Calculated properties

formula  case  method  remark  initial-state O 1s binding-energy shift (relative to its element's mean in the defect-free film) [eV]  initial-state O 1s binding-energy shift (relative to the same atom without the defect) [eV]
amorphous-phase InGaZnO4  O atom (of a hydroxyl; neighbours Ga at 1.96 Å (which has 5 O), Zn at 2.15 Å (5 O), In at 2.63 Å (4 O); H at 0.965 Å; 0.97 Å from the defect) at interstitial H (charge -1; as a hydroxyl; nearest metals Ga at 2.5 Å, Zn at 2.7 Å, In at 3.0 Å, In at 3.2 Å and Zn at 3.6 Å)  r²SCAN  not checked against measurements; a learned potential made the glass; metals trap two of the electrons, and in HSE06 such forms are almost never as stable as charge +1; includes a lasting rearrangement of the glass; without the cell's charged background, about 0.2 eV higher per unit of positive charge; with the core hole its sign may differ  0.88  1.04